Simulation summary

Within r2SCAN+D3(BJ), monoclinic Hf2S3Se (space group Pm) is found to have a lowest optical phonon frequency at Γ (imaginary shown as negative) of 59.35 cm^-1.

Within DFT (PBEsol), tetragonal MgSc2Zr (space group P4/mmm) is found to have a lowest optical phonon frequency at Γ (imaginary shown as negative) of 140.5 cm^-1, an ab-plane electron-phonon resistivity at 300 K of 47.52 μΩ·cm, a phonon-limited resistivity along the c axis at 300 K of 82.84 μΩ·cm, an e-ph coupling constant of 0.665 and an electronic mean free path ℓ at 300 K of 3.168 nm.

tetragonal GeSi5Sn2 (space group P-42m) was studied in SevenNet-0 (machine-learned potential), where its lowest optical phonon frequency at Γ (imaginary shown as negative) equals 88.37 cm^-1.

rhombohedral Al6InN7 (space group R3m) (uniaxially strained by -0.5% along [0001]) was studied in r2SCAN meta-GGA, where its lowest optical phonon frequency at Γ (imaginary shown as negative) equals 68.81 cm^-1, its average electronic part of the relative permittivity equals 4.642 and its polarization-averaged long-wavelength refractive index equals 2.155.

Within PET-OMAD-S (machine-learned potential), trigonal Mg2Y3Zn (space group P-3m1) is found to have a lowest optical phonon frequency at Γ (imaginary shown as negative) of 69.41 cm^-1.

Ba2PtSe (space group R-3m) was studied in PET-OMat-S+D3(BJ) (machine-learned potential), where its lowest optical phonon frequency at Γ (imaginary shown as negative) equals 65.68 cm^-1, its lattice thermal conductivity (κ_xx + κ_yy + κ_zz)/3 at 300 K equals 2.704 W/mK, its κ_L perpendicular to c at 300 K equals 2.643 W/mK, its phonon thermal conductivity along the c-axis at 300 K equals 2.825 W/mK and its average lattice thermal conductivity of the isotopically pure crystal at 300 K equals 2.719 W/mK.

Within DFT (PBEsol), tetragonal Al3NP2 (space group P-4m2) is found to have a lowest optical phonon frequency at Γ (imaginary shown as negative) of 91.48 cm^-1, a lattice thermal conductivity (κ_xx + κ_yy + κ_zz)/3 at 300 K of 26.25 W/mK, a κ_L perpendicular to c at 300 K of 30.85 W/mK, a phonon thermal conductivity along the c-axis at 300 K of 17.04 W/mK and an average lattice thermal conductivity of the isotopically pure crystal at 300 K of 26.25 W/mK.

Within CAM-B3LYP, MnBeZn2O4 (space group I-42m) (-1.6% uniaxial strain along [110]) is found to have a lowest optical phonon frequency at Γ (imaginary shown as negative) of 160.8 cm^-1.

open-framework Si (Si24) (space group Cmcm) (+1% biaxial strain in the (010) plane) was studied in SevenNet-0 (machine-learned potential), where its lowest optical phonon frequency at Γ (imaginary shown as negative) equals 54.33 cm^-1.

cubic F6InSr (space group Fm-3m) (lattice parameters set to CaInF6 values) was studied in DFT-LDA, where its lowest optical phonon frequency at Γ (imaginary shown as negative) equals -102.4 cm^-1.

Within MACE-MPA-0 (machine-learned potential), TaNbWMo (space group I4/mmm) is found to have a lowest optical phonon frequency at Γ (imaginary shown as negative) of 119.7 cm^-1.

tetragonal NPSc2 (space group P4/mmm) was studied in HSE12, where its lowest optical phonon frequency at Γ (imaginary shown as negative) equals -211.6 cm^-1.

Within HSE06 hybrid DFT, tetragonal HgNaO4Sb (space group I-4) (remark: doubtful: it relaxed to a cell whose proportions differ from the given one's by over 8%) is found to have a lowest optical phonon frequency at Γ (imaginary shown as negative) of 31.22 cm^-1.

Within PET-OMat-S (machine-learned potential), tetragonal CSi5Y8 (space group I-4) is found to have a lowest optical phonon frequency at Γ (imaginary shown as negative) of -41.81 cm^-1.

Within rVV10, monoclinic S6Sn2Ti (space group C2/m) is found to have a lowest optical phonon frequency at Γ (imaginary shown as negative) of -131.6 cm^-1.

trigonal CdCl2H2O2Pb (space group P3m1) was studied in DFT (PBEsol), where its lowest optical phonon frequency at Γ (imaginary shown as negative) equals 34.37 cm^-1, its average electronic part of the relative permittivity equals 4.283, its polarization-averaged long-wavelength refractive index equals 2.070 and its Δn (n_e − n_o) equals -0.053.

monoclinic BiGe2SbSe5 (space group Cm) (uniaxially strained by +0.5% along [100]) was studied in DFT (PBEsol), where its lowest optical phonon frequency at Γ (imaginary shown as negative) equals -45.70 cm^-1.

Within MACE-MPA-0 (machine-learned potential), Sr4ZnCdBi4 (space group Cm) (+3.6% biaxial strain in the (001) plane) is found to have a lowest optical phonon frequency at Γ (imaginary shown as negative) of 37.32 cm^-1.

rhombohedral CGeSi8 (space group R3m) (+1.5% biaxial strain parallel to (10-10)) was studied in DFT (PBEsol), where its lowest optical phonon frequency at Γ (imaginary shown as negative) equals 69.29 cm^-1.

trigonal C2NTi3 (space group P-3m1) was studied in DFT (PBEsol), where its lowest optical phonon frequency at Γ (imaginary shown as negative) equals 193.3 cm^-1.

Within HSE06 hybrid DFT, rhombohedral CdIn2O6Zn2 (space group R3m) (+3% biaxial strain parallel to (11-20)) is found to have a lowest optical phonon frequency at Γ (imaginary shown as negative) of 46.71 cm^-1.

tetragonal Ca4FeN2NiPt2 (space group I4/mmm) (-1.6% biaxial strain parallel to (001)) was studied in DFT (PBEsol), where its lowest optical phonon frequency at Γ (imaginary shown as negative) equals 37.62 cm^-1.

Within SevenNet-0 (machine-learned potential), orthorhombic CdHg3SSe2Te (space group Amm2) is found to have a lowest optical phonon frequency at Γ (imaginary shown as negative) of 15.83 cm^-1.

Within PET-OMAD-S (machine-learned potential), In2Ni3Se2 shandite (-0.75% biaxial strain parallel to (11-20)) is found to have a lowest optical phonon frequency at Γ (imaginary shown as negative) of 81.32 cm^-1.

Within DFT (PBEsol), orthorhombic AsAuNa2 (space group Cmcm) is found to have a lowest optical phonon frequency at Γ (imaginary shown as negative) of 46.37 cm^-1, a lattice thermal conductivity (κ_xx + κ_yy + κ_zz)/3 at 300 K of 1.367 W/mK and an average lattice thermal conductivity of the isotopically pure crystal at 300 K of 1.367 W/mK.

MgZnGa6 (space group P4/mmm) was studied in PET-OMat-S (machine-learned potential), where its lowest optical phonon frequency at Γ (imaginary shown as negative) equals 44.06 cm^-1.

tetragonal AgAsIn2Te2 (space group I-4m2) was studied in DFT (PBEsol), where its lowest optical phonon frequency at Γ (imaginary shown as negative) equals 29.59 cm^-1, its lattice thermal conductivity (κ_xx + κ_yy + κ_zz)/3 at 300 K equals 3.090 W/mK, its κ_L perpendicular to c at 300 K equals 3.372 W/mK and its average lattice thermal conductivity of the isotopically pure crystal at 300 K equals 3.103 W/mK.

monoclinic diantimony trisulfide (space group P21/c) (-1.6% biaxial strain parallel to (010)) was studied in r2SCAN+D3(BJ), where its lowest optical phonon frequency at Γ (imaginary shown as negative) equals 28.01 cm^-1.

rutile MgF2 (space group P42/mnm) was studied in DFT (PBEsol), where its lowest optical phonon frequency at Γ (imaginary shown as negative) equals 83.36 cm^-1, its lattice thermal conductivity (κ_xx + κ_yy + κ_zz)/3 at 300 K equals 20.19 W/mK, its κ_L perpendicular to c at 300 K equals 16.77 W/mK, its phonon thermal conductivity along the c-axis at 300 K equals 27.03 W/mK and its average lattice thermal conductivity of the isotopically pure crystal at 300 K equals 20.47 W/mK. Experiment gives MgF2 (P42/mnm) a thermal conductivity of 14.7 W/(m K) (polycrystal, hot-pressed), a thermal conductivity of 21 W/(m K) (single crystal, in the basal plane) and a thermal conductivity of 21 W/(m K) (rutile, single crystal, along c, 300 K).

Cu2Co2PtNi (space group P4/mmm) was studied in r2SCAN meta-GGA, where its lowest optical phonon frequency at Γ (imaginary shown as negative) equals 78.61 cm^-1.

tetragonal PSnW2 (space group P4mm) was studied in DFT (PBEsol), where its lowest optical phonon frequency at Γ (imaginary shown as negative) equals 114.9 cm^-1.

Rb2CdO2 (space group Ibam) was studied in SevenNet-0 (machine-learned potential), where its lowest optical phonon frequency at Γ (imaginary shown as negative) equals -34.81 cm^-1.